{"compound": "chalcopyrite AlGaAs2(1 1 0) surface", "space_group": "No. 122", "system": "10.0 Å film", "method": "HISS+SOC", "computed smallest direct gap [eV]": 2.223}
{"compound": "PtScMg(0 0 1) surface", "space_group": "No. 62", "system": "16.5 Å film", "method": "DFT (LDA)", "density of states within about 0.2 eV of the Fermi level [states/eV per atom]": 0.679}
{"compound": "Hf2NaN3", "space_group": "No. 164", "system": "O_N center (3-fold site), 16.7% O", "method": "DFT-HSE06", "computed widest gap near the Fermi level [eV]": 1.745, "computed gap between filled and empty levels [eV]": 0.000}
{"compound": "Cs4Se2Te3S", "space_group": "No. 1", "method": "DFT-r2SCAN", "computed band gap [eV]": 0.8}
{"compound": "Al4Cr3(1 0 0) surface", "space_group": "No. 139", "system": "4.5 Å film", "method": "MVS", "remark": "doubtful", "work function [eV]": 3.8}
{"compound": "AlNiCoFe", "space_group": "No. 216", "method": "DFT-r2SCAN", "density of states within about 0.4 eV of the Fermi level [states/eV per atom]": 0.611, "spin polarisation near the Fermi level [%]": -55.53, "largest spin moment on one atom [μB]": 3.180}
{"compound": "MgPb3S2Se2", "space_group": "R3m", "method": "DFT-PBEsol", "remark": "doubtful: the gap is so narrow that the bands may be inverted", "mean electron effective mass [electron masses]": 0.24}
{"compound": "Zr5C2N3(1 1 0) surface", "space_group": "No. 139", "system": "9.2 Å film", "method": "DFT-HSE06", "work function [eV]": 2.5}
{"compound": "Cu3Au2Pt2", "space_group": "No. 2", "method": "DFT-PBEsol", "remark": "doubtful: it relaxed to a cell whose proportions differ from the given one's by over 8%", "lowest optical phonon at the zone centre (negative if imaginary) [cm⁻¹]": 68.86}
{"compound": "BaGeAs2(1 1 0) surface", "space_group": "No. 122", "system": "7.9 Å film", "method": "r2SCAN+D3(BJ)-ATM", "surface energy [J/m²]": 0.5}
{"compound": "Heusler AlCo2Ti", "system": "Cd_Al center, 1 in 8", "method": "DFT-r2SCAN", "density of states within about 0.4 eV of the Fermi level [states/eV per atom]": 0.404, "spin polarisation near the Fermi level [%]": 65.49, "net spin moment of the cell [μB]": 7.009, "largest spin moment on one atom [μB]": 0.815}
{"compound": "ZnMnF4(0 1 0) surface", "space_group": "No. 14", "system": "9.6 Å film", "method": "DFT-PBEsol", "remark": "not the ground state", "electron affinity [eV]": 4.5}